- Ga3AlO6 (space group Cm, #8): PBE+D3(BJ) m_e* 0.26 m_e